DFT results

+2 charge state of the peroxide created when holes self-trap in amorphous 2:3:1 In-Ga-Zn oxide, on atoms within a few Å of an O site at the top of the valence band, originally bonded to Ga at 1.86 Å, Zn at 1.88 Å, In at 2.06 Å by DD-PBE0 (remark: a learned potential made the glass; not checked against measurements, and a related check on crystals missed; a single hole may be bound too weakly; one site in one model; includes a lasting rearrangement of the glass; a lower form of another sort isn't counted) → effective correlation energy U -0.47 eV
rock salt ZnO with Li on 25% of the cation sites and Sc on 25% of the cation sites, stress-free, one quasi-random Zn24Li12Sc12O48 cell by r2SCAN+rVV10 → cell volume per cation 19.55 Å^3